Simulation summary

Compound  Symmetry  Theory  Mean atomic volume [A^3/atom]
PbZrO2Se  P4/mmm  PBE  19.2